Calculated properties

Within WC, Sb_S (site 2 of 3) in trigonal Cd₂STe (P3m1) (1-in-9 replacement) is found to have a calculated occupied-unoccupied gap of 0.000 eV. Vac_Si⁰ (site 2 of 5) in monoclinic Ge₅Si₇ (P2) (periodic cell with 48 atoms) was studied in r²SCAN, where its calculated occupied-unoccupied gap equals 0.000 eV. Within HSE06, Zn_Co in rhombohedral Ca₃CoO₆Sc (R3̄c) (1-in-4 replacement) is found to have a calculated occupied-unoccupied gap of 1.693 eV, a total spin magnetic moment of the cell of 1 Bohr magnetons and a highest spin moment of any atom of 1.026 Bohr magnetons. Pt substituting for Mg (site 2 of 2) in Mg2SiO4 (P-3m1) (25% Pt) was studied in BLYP, where its calculated occupied-unoccupied gap equals 0.648 eV. Within EV93, Vac_Se⁰ in hexagonal MoSeTe (P6₃mc) (periodic cell with 24 atoms) is found to have a calculated occupied-unoccupied gap of 0.043 eV. Within SG4, Vac_Ga⁰ (site 3 of 4) in triclinic As₃Ga₄In₄Sb₅ (P1) (periodic cell with 32 atoms) is found to have a calculated occupied-unoccupied gap of 0.000 eV. Sb_Sn (next to 6 S) in trigonal S₃SeSn₂ (P3m1) (1-in-8 replacement) was studied in rev-vdW-DF2, where its calculated occupied-unoccupied gap equals 0.000 eV. Within r²SCAN, Kᵢ⁰ in cubic BaSi₂ (periodic cell with 24 atoms) is found to have a calculated occupied-unoccupied gap of 0.000 eV. A neutral Th vacancy in Rb2ThPbS4 (P2/m) (32-atom cell) was studied in DD-r2SCANH, where its calculated occupied-unoccupied gap equals 1.998 eV. Within GAM, orthorhombic As₃Ga₂In₂Sb (Pmm2) is found to have a calculated occupied-unoccupied gap of 0.051 eV. Ni substituting for Zr in ZrGeO4 (I41/a) (1 in 4) was studied in CAM-B3LYP, where its calculated occupied-unoccupied gap equals 4.809 eV. Within r²SCAN, Br substituting for Se (site 2 of 3) in BaSe3 (P21212) (1 in 24) is found to have a calculated occupied-unoccupied gap of 0.000 eV. SrVSi2O7 (Cmcm) was studied in WC, where its calculated occupied-unoccupied gap equals 1.216 eV. monoclinic Al₂As₄In₅Sb₃ (Cm) was studied in r²SCAN, where its calculated occupied-unoccupied gap equals 0.183 eV. Os_Fe in tetragonal B₄CeFe₄ (P4₂/n) (6.25% Os substitution) was studied in PBEsol, where its calculated occupied-unoccupied gap equals 0.027 eV. Within PBEsol, Mn_Fe in monoclinic FeKSe₂ (C2/c) (1-in-8 replacement) (remark: doubtful: the moment doesn't fit the electron count, so bands are partly filled on this k-mesh) is found to have a calculated occupied-unoccupied gap of 0.000 eV. Within SOGGA, Zr substituting for Pd in L12 Pd3Sn (Pm-3m) (1 in 24) is found to have a calculated occupied-unoccupied gap of 0.000 eV. A neutral Si-on-Ni antisite in Ta2RuNiSi2 (R3m) (24-atom cell) was studied in HSE06 (remark: doubtful: the moment doesn't fit the electron count, so bands are partly filled on this k-mesh), where its calculated occupied-unoccupied gap equals 0.000 eV, its total spin magnetic moment of the cell equals 1.25 Bohr magnetons and its highest spin moment of any atom equals 0.138 Bohr magnetons. Within PBEsol, Te_As in hexagonal Ag₂AsBa₂Sb (P6̄m2) (1-in-4 replacement) is found to have a calculated occupied-unoccupied gap of 0.000 eV. Within PBEsol, rhombohedral CoF₆Os (R3̄) is found to have a calculated occupied-unoccupied gap of 0.000 eV. Au substituting for Mo in α-MoO3 (Pnma) (25% Au) was studied in HSE06 (remark: doubtful: the moment doesn't fit the electron count, so bands are partly filled on this k-mesh), where its calculated occupied-unoccupied gap equals 0.000 eV, its total spin magnetic moment of the cell equals 1.5 Bohr magnetons and its highest spin moment of any atom equals 0.858 Bohr magnetons. Within LDA, In_Al⁰ (next to 4 P) in orthorhombic Al₂In₅N₂P₅ (Imm2) (periodic cell with 28 atoms) is found to have a calculated occupied-unoccupied gap of 0.016 eV. Sn substituting for Ga (site 1 of 4) in In4Ga4SSe7 (Cm) (1 in 8) was studied in r2SCAN+D3(BJ), where its calculated occupied-unoccupied gap equals 0.000 eV. hexagonal BiRbSn (P6₃mc) was studied in HSE06, where its calculated occupied-unoccupied gap equals 0.193 eV. Within HSE06, Vac_Si⁰ (site 3 of 5) in tetragonal GeSi₂ (P4̄m2) (periodic cell with 48 atoms) is found to have a calculated occupied-unoccupied gap of 0.000 eV. Co_Al (next to 3 C) in rhombohedral Al₆C₃N₂ (R3̄m) (1-in-18 replacement) was studied in B3LYP, where its calculated occupied-unoccupied gap equals 0.000 eV and its highest spin moment of any atom equals 1.532 Bohr magnetons. Within rVV10, Nb_Ge in alpha-GeSe (6.25% Nb substitution) is found to have a calculated occupied-unoccupied gap of 0.000 eV. Cr substituting for Sn in Sr2SnO4 (P42/ncm) (1 in 4) was studied in HSE06, where its calculated occupied-unoccupied gap equals 2.472 eV, its total spin magnetic moment of the cell equals 2 Bohr magnetons and its highest spin moment of any atom equals 1.806 Bohr magnetons. Within HSE06, Co substituting for Cu in BaCuPS4 (I-4) (1 in 4) is found to have a calculated occupied-unoccupied gap of 1.958 eV, a total spin magnetic moment of the cell of 2 Bohr magnetons and a highest spin moment of any atom of 1.861 Bohr magnetons. Within PBEsol, LaCu4In (F-43m) is found to have a calculated occupied-unoccupied gap of 0.027 eV. Y substituting for Sn in Cu2ZnSnSe4 (I-42m) (1 in 4) was studied in LDA, where its calculated occupied-unoccupied gap equals 0.000 eV and its calculated largest Eg near the Fermi energy equals 0.229 eV. Measurements on undoped Cu2ZnSnSe4 (I-4) find a band gap of 1.05 eV (single crystal, electrolyte electroreflectance). Within HISS, a neutral Cl vacancy (next to 1 Yb) in Cs2YbCl4 (I4/mmm) (35-atom cell) is found to have a calculated occupied-unoccupied gap of 0.852 eV, a total spin magnetic moment of the cell of 1 Bohr magnetons and a highest spin moment of any atom of 0.020 Bohr magnetons.